Relaxed structures from a DFT study of Cl on S's site beside Cl on S's site in the same plane in free-standing monolayer 2H-MoS2

They can include metastable forms and reference structures, such as a clean host or a free molecule. Learned potentials proposed many of the starting structures, and made any amorphous part.

A slab (Cl2Mo36S70, charge -1, net moment 3 μB), relaxed in r2SCAN+rVV10:
108
Lattice="19.0338 0 0 -9.5169 16.4837 0 0 0 19" pbc="T T F"
S 6.34 1.829 7.842
S 9.5 1.822 7.825
S 12.653 1.814 7.813
S 15.789 1.783 7.767
S 7.932 4.578 7.835
S 11.094 4.576 7.822
S 14.251 4.572 7.807
S -3.161 7.34 7.827
S 6.352 7.33 7.844
S 9.52 7.33 7.832
S 12.693 7.328 7.829
S -4.756 10.081 7.832
S -1.58 10.063 7.848
S 4.765 10.076 7.846
S 7.938 10.081 7.842
S 11.106 10.08 7.838
S -6.347 12.829 7.847
S -3.177 12.82 7.84
S -0.007 12.812 7.838
S 3.167 12.812 7.838
S 6.354 12.827 7.847
S 4.745 15.548 7.83
S -1.599 15.562 7.835
S 1.569 15.554 7.826
S 0.003 1.859 7.945
S 3.167 1.853 7.872
S -1.561 4.598 7.906
S 1.611 4.586 7.891
S 4.768 4.581 7.858
S 0.025 7.31 7.873
S 3.184 7.327 7.862
S 1.588 10.067 7.851
S 9.522 12.831 7.855
S -7.949 15.583 7.874
S -4.773 15.575 7.853
S 7.955 15.579 7.87
Mo 17.272 2.689 9.311
Mo 15.808 5.497 9.343
Mo 3.17 0.008 9.423
Mo 6.343 -0.001 9.398
Mo 4.777 2.744 9.416
Mo 7.931 2.743 9.39
Mo 11.084 2.738 9.376
Mo 14.235 2.724 9.367
Mo 3.205 5.505 9.432
Mo 6.362 5.498 9.4
Mo 9.52 5.494 9.385
Mo 12.683 5.485 9.377
Mo -4.755 8.249 9.382
Mo -1.572 8.238 9.411
Mo 4.773 8.249 9.405
Mo 7.94 8.246 9.394
Mo 11.108 8.243 9.386
Mo 1.598 8.25 9.421
Mo -6.341 10.991 9.395
Mo -3.171 10.989 9.394
Mo -0.002 10.991 9.402
Mo 3.174 10.991 9.4
Mo 6.351 10.994 9.399
Mo 9.524 10.992 9.4
Mo -7.925 13.737 9.416
Mo -4.758 13.737 9.401
Mo -1.591 13.733 9.393
Mo 1.577 13.731 9.391
Mo 4.749 13.729 9.393
Mo 7.934 13.739 9.413
Mo -9.506 16.474 9.45
Mo -0.01 16.477 9.385
Mo 3.15 16.473 9.379
Mo 6.32 16.469 9.389
Mo 1.649 2.787 9.455
Mo 0.083 5.516 9.456
S 9.513 1.824 10.941
S 12.662 1.822 10.931
S 7.947 4.576 10.947
S 11.103 4.571 10.935
S 14.264 4.558 10.932
S -3.184 7.302 10.932
S 9.528 7.324 10.943
S 12.696 7.319 10.932
S -4.755 10.069 10.948
S 11.111 10.068 10.949
S -1.587 15.563 10.948
S 1.574 15.563 10.942
S 4.735 15.561 10.942
S 3.218 1.832 10.989
S 6.365 1.825 10.959
S 15.798 1.815 10.952
S 1.657 4.609 11.009
S 4.799 4.581 10.97
S 3.199 7.349 10.974
S 6.363 7.331 10.955
S 0.019 7.358 10.984
S -1.589 10.074 10.956
S 1.59 10.089 10.962
S 4.767 10.082 10.956
S 7.938 10.074 10.952
S -6.334 12.813 10.959
S -3.171 12.818 10.952
S -0.005 12.823 10.952
S 3.165 12.822 10.951
S 6.338 12.822 10.955
S 9.52 12.815 10.965
S -7.915 15.551 10.985
S -4.752 15.565 10.961
S 7.907 15.566 10.966
Cl 0.087 1.8 11.167
Cl -1.453 4.586 11.233

A slab (Cl2Mo36S70, charge -1, net moment 1 μB), relaxed in r2SCAN+rVV10:
108
Lattice="19.0338 0 0 -9.5169 16.4837 0 0 0 19" pbc="T T F"
S 15.767 1.776 7.8
S 6.343 1.833 7.904
S 9.502 1.828 7.888
S 12.653 1.822 7.875
S 3.176 1.853 7.924
S 1.619 4.595 7.945
S 4.772 4.587 7.919
S 7.938 4.582 7.9
S 11.109 4.584 7.897
S 14.288 4.594 7.913
S -3.167 7.306 7.928
S 0.022 7.316 7.926
S 3.188 7.331 7.919
S 6.357 7.332 7.906
S 9.526 7.331 7.903
S 12.697 7.325 7.911
S -4.756 10.066 7.911
S -1.586 10.056 7.911
S 1.588 10.068 7.905
S 4.766 10.076 7.901
S 7.941 10.077 7.904
S 11.109 10.075 7.908
S -6.348 12.823 7.911
S -3.179 12.815 7.903
S -0.011 12.81 7.894
S 3.164 12.807 7.889
S 6.354 12.821 7.898
S 9.522 12.826 7.912
S 4.734 15.539 7.875
S -7.945 15.58 7.927
S -4.772 15.574 7.911
S -1.599 15.562 7.893
S 1.567 15.555 7.88
S 7.952 15.57 7.914
S 0.026 1.85 7.973
S -1.557 4.589 7.977
Mo 17.273 2.642 9.325
Mo 11.088 2.74 9.441
Mo 14.239 2.725 9.428
Mo -1.591 13.732 9.45
Mo 1.578 13.73 9.442
Mo 4.746 13.725 9.441
Mo -0.008 16.477 9.441
Mo 3.151 16.47 9.43
Mo 6.309 16.462 9.428
Mo 3.17 0.01 9.476
Mo 4.775 2.748 9.473
Mo 7.934 2.747 9.452
Mo 1.656 2.796 9.501
Mo 0.081 5.527 9.502
Mo 3.206 5.511 9.488
Mo 6.365 5.501 9.462
Mo 9.524 5.496 9.454
Mo 12.69 5.492 9.462
Mo 15.853 5.499 9.491
Mo -4.757 8.239 9.472
Mo -1.576 8.233 9.476
Mo 7.941 8.247 9.458
Mo 11.11 8.243 9.462
Mo 1.597 8.253 9.474
Mo 4.776 8.253 9.462
Mo -6.342 10.989 9.462
Mo -3.169 10.986 9.46
Mo -0.002 10.987 9.456
Mo 3.175 10.99 9.453
Mo 6.35 10.993 9.454
Mo 9.522 10.993 9.462
Mo -7.93 13.737 9.472
Mo -4.758 13.739 9.46
Mo 7.931 13.737 9.463
Mo -9.513 16.475 9.491
Mo -3.174 16.481 9.456
S 3.216 1.834 11.04
S 6.365 1.826 11.015
S 9.514 1.822 11
S 12.666 1.814 10.989
S 15.81 1.801 10.991
S 4.797 4.585 11.028
S 7.947 4.576 11.01
S 11.102 4.568 11.005
S 14.259 4.551 11.007
S -3.178 7.334 11.029
S 6.362 7.334 11.015
S 9.524 7.325 11.012
S 12.688 7.321 11.02
S 0.026 7.36 11.04
S 3.199 7.353 11.028
S -4.756 10.078 11.018
S -1.584 10.074 11.017
S 1.593 10.09 11.016
S 4.766 10.086 11.011
S 7.935 10.077 11.012
S 11.108 10.074 11.016
S -6.338 12.818 11.018
S -3.17 12.821 11.01
S -0.003 12.822 11.003
S 3.164 12.82 11.001
S 6.336 12.823 11.005
S 9.513 12.82 11.02
S -7.924 15.558 11.03
S -4.755 15.568 11.016
S -1.586 15.562 11.003
S 1.577 15.561 10.993
S 4.733 15.555 10.989
S 7.901 15.567 11.006
S 1.651 4.612 11.056
Cl 0.073 1.824 11.197
Cl -1.554 4.649 11.2

A slab (Cl2Mo36S70, charge -1, net moment 1 μB), relaxed in r2SCAN+rVV10:
108
Lattice="19.0338 0 0 -9.5169 16.4837 0 0 0 19" pbc="T T F"
S 3.159 1.838 7.815
S 6.34 1.827 7.792
S 9.511 1.824 7.786
S 12.685 1.821 7.788
S 15.872 1.822 7.809
S 1.59 4.604 7.82
S 4.756 4.579 7.803
S 7.928 4.576 7.787
S 11.093 4.574 7.778
S 14.249 4.569 7.761
S 0.014 7.297 7.835
S 3.174 7.329 7.812
S 6.343 7.329 7.796
S 9.514 7.328 7.786
S 12.687 7.331 7.781
S -3.17 7.359 7.767
S -4.758 10.089 7.787
S -1.578 10.068 7.803
S 1.587 10.069 7.809
S 4.76 10.077 7.805
S 7.932 10.079 7.8
S 11.102 10.081 7.794
S -6.348 12.83 7.806
S -3.173 12.823 7.798
S 0 12.818 7.8
S 3.174 12.82 7.804
S 6.351 12.827 7.814
S 9.518 12.827 7.817
S -7.95 15.574 7.837
S -4.772 15.572 7.809
S -1.591 15.564 7.795
S 1.586 15.562 7.795
S 4.77 15.566 7.811
S 7.951 15.573 7.845
S -0.027 1.842 7.921
S -1.584 4.605 7.855
Mo 7.93 2.744 9.343
Mo 11.095 2.743 9.339
Mo 14.26 2.742 9.347
Mo 6.351 5.495 9.348
Mo 9.516 5.493 9.338
Mo 12.678 5.489 9.33
Mo 15.802 5.524 9.282
Mo 7.933 8.241 9.348
Mo 11.102 8.242 9.339
Mo -4.76 8.256 9.332
Mo -0.003 16.481 9.347
Mo 6.345 -0.001 9.353
Mo 4.768 2.743 9.356
Mo 1.618 2.802 9.361
Mo 17.37 2.786 9.374
Mo 0.042 5.48 9.41
Mo 3.187 5.503 9.375
Mo -1.583 8.24 9.361
Mo 1.594 8.247 9.373
Mo 4.765 8.245 9.359
Mo -6.342 10.991 9.351
Mo -3.17 10.991 9.351
Mo 0 10.991 9.36
Mo 3.173 10.99 9.361
Mo 6.346 10.989 9.36
Mo 9.52 10.987 9.359
Mo -7.926 13.731 9.379
Mo -4.754 13.737 9.359
Mo -1.587 13.736 9.353
Mo 1.584 13.735 9.356
Mo 4.754 13.735 9.364
Mo 7.933 13.729 9.383
Mo 9.527 16.442 9.427
Mo -6.35 16.478 9.381
Mo 3.166 16.48 9.353
Mo 6.346 16.469 9.383
S 3.184 1.845 10.917
S 6.354 1.829 10.909
S 9.515 1.83 10.899
S 12.675 1.833 10.901
S 15.826 1.838 10.925
S 4.782 4.576 10.912
S 7.938 4.576 10.898
S 11.101 4.577 10.893
S 14.272 4.581 10.888
S -3.187 7.314 10.888
S 0.008 7.34 10.925
S 3.188 7.338 10.926
S 6.354 7.324 10.907
S 9.522 7.322 10.897
S 12.691 7.323 10.884
S -4.757 10.071 10.903
S -1.589 10.073 10.912
S 1.587 10.083 10.921
S 4.761 10.075 10.915
S 7.934 10.066 10.91
S 11.109 10.064 10.905
S -6.331 12.809 10.918
S -3.168 12.818 10.911
S -0.003 12.823 10.913
S 3.166 12.821 10.917
S 6.336 12.811 10.923
S 9.522 12.803 10.93
S -4.749 15.566 10.919
S -1.585 15.568 10.906
S 1.58 15.569 10.908
S 4.743 15.564 10.922
S 1.642 4.59 10.961
S -7.904 15.536 10.954
S 7.913 15.539 10.951
Cl 0.028 1.725 11.214
Cl -1.436 4.549 11.239

A slab (Cl2Mo36S70, charge -1, net moment 3 μB), relaxed in HSE06:
108
Lattice="18.902 0 0 -9.451 16.3696 0 0 0 19" pbc="T T F"
S 6.293 1.817 7.837
S 9.428 1.807 7.816
S 12.555 1.794 7.802
S 15.665 1.757 7.755
S 7.873 4.546 7.826
S 11.009 4.541 7.806
S 14.139 4.529 7.781
S -3.133 7.307 7.802
S 6.306 7.281 7.839
S 9.452 7.281 7.821
S 12.604 7.28 7.812
S -4.723 10.018 7.819
S -1.566 9.995 7.843
S 4.731 10.009 7.843
S 7.881 10.013 7.836
S 11.028 10.014 7.827
S -6.305 12.745 7.838
S -3.156 12.733 7.833
S -0.008 12.723 7.834
S 3.143 12.722 7.835
S 6.309 12.739 7.844
S 9.454 12.746 7.849
S 1.554 15.443 7.821
S 4.707 15.435 7.827
S -4.743 15.47 7.848
S -1.591 15.453 7.829
S 3.144 1.845 7.873
S 0.006 1.856 7.949
S -1.544 4.57 7.894
S 1.597 4.558 7.905
S 4.735 4.55 7.855
S 0.029 7.255 7.878
S 3.162 7.28 7.861
S 1.577 9.998 7.85
S -7.898 15.482 7.873
S 7.901 15.474 7.871
Mo 14.123 2.697 9.346
Mo 17.131 2.671 9.295
Mo 12.589 5.445 9.347
Mo 15.688 5.469 9.295
Mo 3.148 0.009 9.413
Mo 6.298 -0.001 9.385
Mo 4.747 2.727 9.406
Mo 7.875 2.724 9.375
Mo 11.001 2.718 9.357
Mo 3.189 5.472 9.423
Mo 6.318 5.461 9.386
Mo 9.453 5.456 9.364
Mo -4.721 8.197 9.354
Mo -1.557 8.185 9.398
Mo 1.589 8.197 9.414
Mo 4.742 8.195 9.394
Mo 7.886 8.19 9.378
Mo 11.031 8.187 9.363
Mo -6.297 10.917 9.375
Mo -3.151 10.914 9.378
Mo -0.001 10.916 9.391
Mo 3.152 10.915 9.39
Mo 6.308 10.919 9.387
Mo 9.457 10.917 9.384
Mo -7.871 13.643 9.402
Mo -4.727 13.643 9.386
Mo -1.582 13.639 9.38
Mo 1.564 13.635 9.379
Mo 4.713 13.632 9.383
Mo 7.878 13.644 9.402
Mo 6.269 16.348 9.379
Mo -9.442 16.365 9.445
Mo -0.014 16.362 9.371
Mo 3.122 16.355 9.365
Mo 1.646 2.769 9.459
Mo 0.078 5.482 9.462
S 6.324 1.813 10.938
S 9.446 1.812 10.917
S 12.565 1.808 10.907
S 15.672 1.8 10.931
S 7.895 4.546 10.923
S 11.027 4.541 10.904
S 14.169 4.529 10.888
S -3.165 7.246 10.897
S 6.323 7.282 10.933
S 9.466 7.274 10.915
S 12.611 7.267 10.896
S -4.724 9.996 10.919
S -1.581 10.007 10.935
S 1.579 10.022 10.946
S 4.736 10.015 10.937
S 7.886 10.005 10.929
S 11.036 9.997 10.921
S -6.292 12.723 10.935
S -3.152 12.728 10.929
S -0.008 12.735 10.933
S 3.14 12.733 10.933
S 6.294 12.732 10.937
S 9.455 12.726 10.943
S 4.695 15.45 10.924
S -4.718 15.455 10.941
S -1.578 15.456 10.927
S 1.559 15.456 10.921
S 7.847 15.458 10.947
S 3.208 1.817 10.977
S 1.656 4.587 10.994
S 4.772 4.552 10.952
S 0.017 7.317 10.972
S 3.181 7.302 10.958
S -7.86 15.441 10.964
Cl 0.109 1.776 11.152
Cl -1.396 4.535 11.245

A slab (Cl2Mo36S70, charge -1, net moment 1 μB), relaxed in HSE06:
108
Lattice="18.902 0 0 -9.451 16.3696 0 0 0 19" pbc="T T F"
S 1.631 4.589 7.685
S 3.169 1.788 7.751
S 6.319 1.804 7.771
S 9.464 1.815 7.794
S 12.617 1.827 7.82
S 4.749 4.547 7.757
S 7.892 4.544 7.782
S 11.039 4.547 7.813
S -0.017 7.29 7.766
S 3.16 7.297 7.76
S 6.313 7.283 7.775
S 9.462 7.278 7.802
S 12.607 7.276 7.829
S -4.726 9.996 7.826
S -1.587 9.993 7.811
S 1.571 10.02 7.776
S 4.731 10.019 7.782
S 7.884 10.012 7.801
S 11.03 10.006 7.819
S -6.307 12.734 7.827
S -3.156 12.727 7.812
S -0.004 12.733 7.796
S 3.154 12.743 7.794
S 6.31 12.745 7.81
S 9.455 12.738 7.827
S -4.738 15.451 7.809
S -1.574 15.454 7.795
S 1.583 15.465 7.801
S 4.74 15.473 7.817
S -0.01 1.788 7.867
S 15.795 1.849 7.882
S -1.6 4.496 7.909
S 14.192 4.559 7.864
S -3.163 7.24 7.851
S -7.913 15.464 7.859
S 7.902 15.478 7.867
Mo 1.602 2.817 9.221
Mo 6.303 0 9.338
Mo 4.742 2.725 9.299
Mo 7.879 2.723 9.33
Mo 0.084 5.437 9.254
Mo 3.168 5.467 9.295
Mo 6.308 5.458 9.315
Mo 9.45 5.455 9.344
Mo 1.579 8.196 9.309
Mo 4.73 8.191 9.317
Mo 7.876 8.185 9.338
Mo 0.002 10.913 9.34
Mo 3.149 10.917 9.331
Mo 6.299 10.914 9.343
Mo -1.575 13.64 9.348
Mo 1.574 13.642 9.342
Mo 0 16.368 9.343
Mo 12.602 0 9.36
Mo -1.509 2.688 9.437
Mo 11.024 2.723 9.357
Mo 14.154 2.742 9.397
Mo 12.589 5.462 9.382
Mo 15.721 5.471 9.444
Mo -1.584 8.178 9.365
Mo 11.024 8.187 9.364
Mo 14.174 8.187 9.385
Mo -6.3 10.912 9.37
Mo -3.148 10.915 9.364
Mo 9.451 10.912 9.364
Mo -4.722 13.641 9.365
Mo 4.722 13.643 9.354
Mo 7.876 13.631 9.38
Mo 11.026 13.634 9.388
Mo -6.308 16.363 9.361
Mo 6.296 16.357 9.392
Mo 9.454 16.358 9.456
S 3.121 1.87 10.83
S 4.727 4.544 10.847
S 0.029 7.233 10.847
S 6.293 1.826 10.873
S 9.439 1.815 10.891
S 12.578 1.809 10.922
S 15.737 1.807 10.928
S 1.588 4.548 10.866
S 7.865 4.544 10.876
S 11.001 4.542 10.907
S 14.124 4.549 10.949
S -3.152 7.31 10.945
S 3.151 7.275 10.852
S 6.292 7.27 10.87
S 9.438 7.271 10.895
S 12.586 7.284 10.926
S -4.723 10.014 10.919
S -1.562 10.003 10.902
S 1.579 9.994 10.876
S 4.719 9.997 10.877
S 7.865 9.995 10.894
S 11.022 10.002 10.913
S -6.288 12.726 10.92
S -3.14 12.736 10.908
S 0.003 12.729 10.89
S 3.143 12.724 10.889
S 6.285 12.716 10.904
S 9.448 12.715 10.928
S -7.839 15.439 10.943
S 4.708 15.447 10.919
S 7.845 15.417 10.945
S -4.717 15.472 10.902
S -1.576 15.463 10.89
S 1.568 15.455 10.894
Cl -0.102 1.651 11.315
Cl -1.716 4.56 11.264

A slab (Cl2Mo36S70, charge -1, net moment 1 μB), relaxed in HSE06:
108
Lattice="18.902 0 0 -9.451 16.3696 0 0 0 19" pbc="T T F"
S 15.667 1.761 7.748
S 6.294 1.817 7.832
S 9.428 1.807 7.81
S 12.555 1.794 7.796
S 4.735 4.55 7.85
S 7.872 4.546 7.82
S 11.007 4.541 7.8
S 14.134 4.531 7.77
S -3.131 7.308 7.792
S 6.306 7.281 7.833
S 9.451 7.28 7.814
S 12.602 7.28 7.804
S -4.723 10.019 7.81
S -1.564 9.993 7.836
S 1.578 9.997 7.844
S 4.731 10.009 7.837
S 7.881 10.013 7.829
S 11.027 10.015 7.819
S -6.305 12.746 7.832
S -3.155 12.733 7.826
S -0.007 12.722 7.828
S 3.144 12.722 7.829
S 6.309 12.74 7.838
S 9.454 12.747 7.843
S 1.555 15.442 7.815
S 4.709 15.436 7.821
S -4.742 15.47 7.842
S -1.59 15.453 7.823
S 3.145 1.845 7.869
S 0.006 1.862 7.949
S -1.546 4.574 7.885
S 1.598 4.559 7.901
S 0.03 7.25 7.874
S 3.163 7.279 7.856
S -7.898 15.484 7.868
S 7.903 15.476 7.866
Mo 14.123 2.701 9.339
Mo 17.126 2.68 9.291
Mo 12.587 5.445 9.34
Mo 15.681 5.463 9.284
Mo -4.722 8.197 9.344
Mo 3.149 0.009 9.409
Mo 4.748 2.726 9.401
Mo 7.875 2.724 9.369
Mo 11.001 2.719 9.35
Mo 3.19 5.471 9.419
Mo 6.319 5.461 9.381
Mo 9.452 5.456 9.358
Mo -1.557 8.182 9.391
Mo 1.59 8.195 9.407
Mo 4.742 8.196 9.389
Mo 7.886 8.19 9.371
Mo 11.03 8.187 9.356
Mo -6.297 10.917 9.368
Mo -3.15 10.913 9.37
Mo -0.001 10.914 9.385
Mo 3.152 10.915 9.384
Mo 6.308 10.919 9.381
Mo 9.457 10.918 9.377
Mo -7.87 13.644 9.395
Mo -4.726 13.643 9.38
Mo -1.581 13.638 9.374
Mo 1.564 13.635 9.373
Mo 4.714 13.633 9.377
Mo 7.878 13.646 9.396
Mo -9.442 16.366 9.44
Mo -3.152 16.368 9.38
Mo -0.013 16.361 9.364
Mo 3.124 16.356 9.358
Mo 6.27 16.351 9.373
Mo 1.65 2.769 9.456
Mo 0.077 5.476 9.458
S 6.325 1.812 10.933
S 9.446 1.812 10.911
S 12.566 1.809 10.9
S 15.67 1.804 10.924
S 7.895 4.546 10.917
S 11.026 4.541 10.898
S 14.167 4.526 10.882
S 4.773 4.552 10.947
S -3.167 7.242 10.885
S 6.323 7.282 10.927
S 9.466 7.274 10.909
S 12.61 7.267 10.887
S -4.724 9.995 10.911
S -1.581 10.005 10.928
S 1.579 10.021 10.94
S 4.736 10.015 10.931
S 7.886 10.005 10.923
S 11.036 9.997 10.913
S -6.291 12.722 10.928
S -3.151 12.727 10.922
S -0.008 12.734 10.926
S 3.141 12.733 10.927
S 6.294 12.733 10.93
S 9.455 12.726 10.937
S -4.717 15.454 10.935
S -1.577 15.454 10.921
S 1.56 15.455 10.915
S 4.696 15.451 10.917
S 7.847 15.46 10.942
S 3.211 1.816 10.975
S 1.658 4.587 10.991
S 0.018 7.314 10.964
S 3.182 7.302 10.953
S -7.86 15.44 10.958
Cl 0.112 1.774 11.15
Cl -1.385 4.533 11.252

A slab (Cl2Mo36S70, charge -2), relaxed in r2SCAN+rVV10:
108
Lattice="19.0338 0 0 -9.5169 16.4837 0 0 0 19" pbc="T T F"
S 1.626 4.646 7.533
S 0.004 1.821 7.598
S 3.175 1.824 7.584
S 6.354 1.822 7.621
S 4.776 4.587 7.608
S 7.946 4.578 7.64
S -0.012 7.302 7.642
S 6.355 7.337 7.636
S 3.182 7.351 7.623
S 1.582 10.078 7.64
S 4.765 10.09 7.647
S -1.589 15.563 7.647
S 9.528 1.828 7.652
S 12.711 1.833 7.682
S 11.119 4.578 7.671
S 14.29 4.579 7.711
S -3.175 7.297 7.678
S 9.528 7.33 7.661
S 12.7 7.329 7.681
S -4.753 10.069 7.673
S -1.591 10.061 7.664
S 7.938 10.083 7.662
S 11.114 10.077 7.673
S -6.348 12.825 7.668
S -3.179 12.82 7.661
S -0.002 12.821 7.652
S 3.177 12.831 7.657
S 6.356 12.842 7.67
S 9.52 12.823 7.681
S -8.025 15.595 7.735
S -4.789 15.567 7.652
S 1.597 15.571 7.662
S 4.786 15.587 7.688
S 7.981 15.602 7.744
S 15.923 1.865 7.771
S -1.596 4.424 7.823
Mo 1.563 2.854 9.033
Mo 3.144 0.015 9.202
Mo 6.334 0.003 9.192
Mo 12.69 -0.001 9.233
Mo 7.925 2.742 9.193
Mo 11.103 2.738 9.223
Mo 4.76 2.75 9.151
Mo 0.093 5.442 9.152
Mo 3.186 5.506 9.16
Mo 6.35 5.497 9.181
Mo 9.517 5.493 9.21
Mo 12.688 5.503 9.241
Mo -4.744 8.246 9.24
Mo -1.592 8.226 9.221
Mo 1.587 8.241 9.186
Mo 4.762 8.247 9.19
Mo 7.931 8.243 9.206
Mo 11.107 8.246 9.226
Mo -6.333 10.995 9.228
Mo -3.167 10.991 9.22
Mo 0.001 10.987 9.205
Mo 3.169 10.989 9.201
Mo 6.344 10.999 9.213
Mo 9.523 10.988 9.227
Mo -4.762 13.743 9.218
Mo -1.588 13.736 9.207
Mo 1.582 13.735 9.21
Mo 4.758 13.737 9.226
Mo 7.941 13.71 9.248
Mo 11.106 13.708 9.241
Mo -0.005 16.481 9.206
Mo 15.865 -0.001 9.277
Mo -0.031 0.155 9.326
Mo 14.25 2.763 9.267
Mo 15.837 5.532 9.263
Mo -1.406 2.521 9.368
S 6.317 1.837 10.737
S 3.087 1.897 10.668
S 1.607 4.549 10.742
S 4.756 4.571 10.716
S 7.919 4.573 10.748
S 0.027 7.274 10.726
S 3.173 7.32 10.735
S 6.338 7.319 10.747
S 9.499 1.827 10.761
S 12.667 1.821 10.801
S 15.826 1.809 10.844
S 11.088 4.576 10.777
S 14.256 4.596 10.805
S -3.163 7.349 10.813
S 9.509 7.323 10.766
S 12.686 7.338 10.789
S -4.748 10.084 10.784
S -1.573 10.067 10.768
S 1.586 10.062 10.753
S 4.754 10.069 10.755
S 7.926 10.068 10.769
S 11.11 10.074 10.781
S -6.327 12.822 10.792
S -3.169 12.83 10.771
S -0.003 12.817 10.761
S 3.163 12.812 10.765
S 6.335 12.813 10.787
S 9.524 12.805 10.797
S 7.919 15.532 10.835
S -7.935 15.579 10.785
S -4.777 15.595 10.755
S -1.601 15.573 10.755
S 1.573 15.562 10.769
S 4.747 15.555 10.8
Cl -1.608 4.527 10.964
Cl -0.165 1.688 11.467

A slab (Cl2Mo36S70, charge -2), relaxed in r2SCAN+rVV10:
108
Lattice="19.0338 0 0 -9.5169 16.4837 0 0 0 19" pbc="T T F"
S 1.656 4.618 7.599
S 3.172 1.811 7.705
S 6.363 1.817 7.738
S 4.781 4.579 7.72
S -0.018 7.332 7.707
S 3.183 7.345 7.721
S 6.354 7.332 7.749
S 1.582 10.096 7.739
S -0.05 1.8 7.808
S 9.535 1.828 7.774
S 12.72 1.839 7.805
S -1.639 4.548 7.814
S 7.946 4.573 7.759
S 11.12 4.574 7.794
S -3.186 7.277 7.827
S 9.526 7.326 7.78
S 12.694 7.322 7.802
S -4.759 10.063 7.798
S -1.598 10.061 7.775
S 4.761 10.09 7.759
S 7.935 10.082 7.78
S 11.104 10.075 7.794
S -6.355 12.826 7.798
S -3.178 12.817 7.782
S -0.002 12.826 7.769
S 3.178 12.838 7.775
S 6.35 12.84 7.795
S 9.516 12.829 7.802
S -7.979 15.583 7.828
S -4.774 15.563 7.774
S -1.581 15.563 7.769
S 1.601 15.576 7.784
S 4.78 15.592 7.805
S 15.961 1.89 7.907
S 14.307 4.585 7.851
S 7.953 15.596 7.853
Mo 1.549 2.865 9.149
Mo 0.087 5.399 9.15
Mo 3.157 0.003 9.327
Mo 6.343 0.001 9.314
Mo 4.766 2.745 9.264
Mo 7.93 2.739 9.313
Mo 11.107 2.738 9.348
Mo 3.178 5.497 9.26
Mo 6.345 5.492 9.296
Mo 9.514 5.49 9.33
Mo -1.593 8.225 9.328
Mo 1.587 8.248 9.264
Mo 4.756 8.244 9.296
Mo 7.927 8.241 9.323
Mo 11.101 8.242 9.347
Mo -6.344 10.99 9.348
Mo -3.168 10.989 9.34
Mo 0 10.987 9.314
Mo 3.165 10.993 9.314
Mo 6.339 10.991 9.33
Mo 9.516 10.989 9.348
Mo -4.756 13.741 9.34
Mo -1.587 13.736 9.328
Mo 1.585 13.738 9.33
Mo 4.752 13.745 9.348
Mo 0 16.482 9.329
Mo 12.695 0.003 9.356
Mo -1.412 2.841 9.419
Mo 14.264 2.762 9.39
Mo 12.681 5.5 9.369
Mo 15.85 5.496 9.445
Mo 14.272 8.239 9.366
Mo 7.932 13.729 9.369
Mo 11.098 13.736 9.366
Mo 6.35 16.47 9.391
Mo 9.515 16.48 9.447
S 3.09 1.909 10.775
S 1.542 4.55 10.847
S 4.74 4.568 10.826
S 0.026 7.213 10.775
S 3.154 7.315 10.826
S 6.321 1.838 10.857
S 9.502 1.826 10.886
S 12.678 1.823 10.927
S 15.915 1.863 10.899
S 7.913 4.572 10.867
S 11.08 4.573 10.901
S 14.225 4.58 10.947
S 6.327 7.316 10.86
S 9.502 7.321 10.887
S 12.676 7.334 10.92
S -3.165 7.364 10.929
S 1.579 10.049 10.858
S -4.753 10.083 10.904
S -1.569 10.06 10.88
S 4.744 10.061 10.867
S 7.918 10.064 10.887
S 11.101 10.073 10.902
S -6.334 12.821 10.904
S -3.165 12.825 10.894
S -0.001 12.812 10.878
S 3.16 12.81 10.886
S 6.329 12.805 10.902
S 9.517 12.807 10.921
S 7.906 15.528 10.946
S -7.892 15.557 10.928
S -4.76 15.59 10.88
S -1.593 15.571 10.878
S 1.577 15.563 10.892
S 4.745 15.563 10.927
Cl -0.106 1.614 11.401
Cl -1.828 4.593 11.395
